First-principles data

compound  symmetry  system  theory  remark  result  experimental value
rhombohedral TiZrCN  R3m  N<sub>C</sub><sup>0</sup> defect, 28-atom host supercell  r2SCAN meta-GGA  -  average outward displacement of the defect's nearest neighbors 0.014 Å; displacement d<sub>max</sub> of the most displaced host atom 0.029 Å  -
tetragonal WReO<sub>6</sub>  P4/mmm  -  DFT (PBEsol)  -  average DOS within approximately ±0.4 eV of the Fermi level 0.166 states/eV per atom  -
hexagonal NbW<sub>2</sub>CN<sub>2</sub>  P-6m2  V<sub>W</sub><sup>0</sup> defect, 24-atom supercell, referenced to the pure elements  PET-MAD-S 1.6 (machine-learned potential)  -  E<sub>f</sub> 1.06 eV  -
rock-salt SrS  Fm-3m  -  r2SCAN meta-GGA  -  a-axis lattice constant 6.043 Å  a = 6.02 Å (298 K)
trigonal MgCd<sub>2</sub>Zn<sub>3</sub>Se<sub>6</sub>  P31m  -  PBE+D3(BJ)+U  -  hole conductivity effective mass (directional harmonic mean) 0.328 m₀; excess enthalpy over a mechanical mixture of P3m1 MgZnSe<sub>2</sub> and P3m1 CdZnSe<sub>2</sub> -0.814 meV atom⁻¹  -
Mn2SiGe  P21  (100) surface, 13.9 Å film  DFT (PBE)  -  E<sub>surf</sub> 1.46 J/m^2  -
hexagonal Ti<sub>5</sub>Si<sub>3</sub>  P6<sub>3</sub>/mcm  Ge<sub>Si</sub> defect, site fraction 1/12  DFT (PBEsol)  -  a-axis lattice constant 7.408 Å; c-axis length 5.077 Å; mean dopant-site bond length (CN = 11) 2.719 Å; volume change per atom 0.345 %  -
tetragonal CaSeO<sub>4</sub>  I4<sub>1</sub>/a  V<sub>Se</sub><sup>0</sup> defect, 24-atom host supercell  r2SCAN meta-GGA  -  total spin magnetic moment of the cell 2 Bohr magnetons; largest on-site spin moment 0.371 Bohr magnetons  -
monoclinic CSi<sub>4</sub>(010) surface  C2/m  film 5.2 angstroms in thickness  DFT (PBEsol)  -  mean nearest-neighbour (NN) spacing 1.960 Å; z<sub>max</sub> − z<sub>min</sub> of the slab's atomic positions 4.538 Å; separation of the closest pair of atoms 1.360 Å  -
marcasite-type RuAs2  Pnnm  (010) surface, 12.3 Å film  r2SCAN meta-GGA  -  E<sub>surf</sub> 1.43 J/m^2  -
HgZnTe2  R3m  (11-20) surface, 8.9 Å film  RPBE  -  calculated lowest direct band-gap energy E<sub>dir</sub> 1.308 eV  -
orthorhombic InGa<sub>3</sub>AlAs<sub>5</sub>  Imm2  Si<sub>As</sub> defect (site 5 of 5), 10% Si-doped  DFT (PBE)  -  calculated largest energy gap near the Fermi level 0.246 eV; calculated energy separation between the highest filled and lowest empty states 0.000 eV  -
orthorhombic GeSiO<sub>4</sub>(010) surface  Pmn2<sub>1</sub>  film 8.7 angstroms in thickness  rev-vdW-DF2  -  calculated lowest direct band-gap energy E<sub>dir</sub> 3.158 eV  -
rhombohedral MgSiN<sub>2</sub>(11-20) surface  R-3m  film 7.1 angstroms in thickness  DFT (PBE)  -  conduction band minimum below the vacuum level 2.92 eV  -
thortveitite-type Cd<sub>2</sub>As<sub>2</sub>O<sub>7</sub>(110) surface  C2/m  film 5.5 angstroms in thickness  HSE06@PBE  -  ionization potential 8.87 eV  -
Ga3NAs2  P3m1  (11-20) surface, 5.6 Å film  PBEsol+D3(BJ)  -  conduction band minimum below the vacuum level 4.46 eV  -
orthorhombic NaLiBa<sub>2</sub>Ca<sub>4</sub>N<sub>2</sub>  Amm2  -  DFT (PBEsol)  -  average distance d<sub>avg</sub> from Ca to the 2 nearest atoms 2.356 Å  -
trigonal Cd<sub>5</sub>ZnSeTe<sub>5</sub>  P3m1  -  HSEsol  -  calculated largest energy gap near the Fermi level 1.183 eV; calculated energy separation between the highest filled and lowest empty states 1.183 eV  -
ordered CdS0.25Te0.25Se0.5  #6  -  DFT-LDA  doubtful  hole conductivity effective mass (directional harmonic mean) 0.120 m₀  -
layered hexagonal ScN  -  -  r2SCANh  -  calculated largest energy gap near the Fermi level 1.465 eV; calculated energy separation between the highest filled and lowest empty states 1.465 eV  ScN (Fm-3m): band gap 0.9 eV
In3GaAlPAs4  Cm  -  PET-OMat-S (machine-learned potential)  -  Hill-averaged shear modulus G<sub>H</sub> 30.58 GPa; Young's modulus (Voigt–Reuss–Hill average) 77.48 GPa; highest zone-center phonon frequency of the computed cell 359.2 cm⁻¹; excess enthalpy over a mechanical mixture of Imm2 Ga<sub>4</sub>AlPAs<sub>4</sub> and Imm2 In<sub>4</sub>AlPAs<sub>4</sub> 4.87 meV atom⁻¹; Poisson's ratio ν<sub>H</sub> in the Hill approximation 0.267; empirically predicted hardness H<sub>V</sub> 4.617 GPa  -
orthorhombic Na<sub>2</sub>CuO<sub>2</sub>(010) surface  Immm  film 9.1 angstroms in thickness  DFT (PBE)  doubtful  total magnetic moment per atom 0.19 Bohr magnetons per atom  -
monoclinic GaNbSi<sub>2</sub>(001) surface  P2<sub>1</sub>  film 15.0 angstroms in thickness  DFT (PBEsol)  -  work function φ 4.50 eV  -
WP2  Cmc21  -  DFT (PBEsol)  -  formation energy from the elements -0.49 eV atom⁻¹  -
α-Sr<sub>2</sub>VO<sub>4</sub>(001) surface  I4/mmm  film 12.6 angstroms in thickness  DFT (PBEsol)  -  average DOS within approximately ±0.2 eV of the Fermi level 0.360 states/eV per atom; spin polarization ratio near the Fermi energy 83.56 %; largest on-site spin moment 0.547 Bohr magnetons  -
BaSi<sub>2</sub>  -  slab model of the (11-20) surface, roughly 10 angstroms thick  DFT (PBE)  -  work function φ 3.13 eV  -
CsCl-type PdAl(110) surface  -  film 8.6 angstroms in thickness  DFT (PBEsol)  -  work function φ 4.80 eV  -
monoclinic YCl<sub>3</sub>  C2/m  two-dimensional crystal, layer count 2  vdW-DF-cx  -  ionization potential 8.23 eV  -
orthorhombic AlInPSb  Pmm2  -  r2SCAN meta-GGA  -  calculated band-gap energy 0.65 eV  -
In4TeSeS2  -  neutral In vacancy (next to 1 In, 1 S and 2 Te) in a sheet, 32-atom cell  PBE+D3(BJ)  doubtful: the moment doesn't fit the electron count, so bands are partly filled on this k-mesh  calculated largest energy gap near the Fermi level 0.643 eV; calculated energy separation between the highest filled and lowest empty states 0.000 eV  -
tetragonal LiPt<sub>3</sub>CdZn<sub>3</sub>  P-4m2  V<sub>Zn</sub><sup>0</sup> defect (next to 2 Cd, 2 Li, 6 Pt and 2 Zn), 32-atom supercell, referenced to the pure elements  DFT (PBEsol)  -  E<sub>f</sub> 1.78 eV  -
orthorhombic LiC(010) surface  Immm  film 12.1 angstroms in thickness  DFT (PBEsol)  -  conduction band minimum below the vacuum level 3.60 eV  -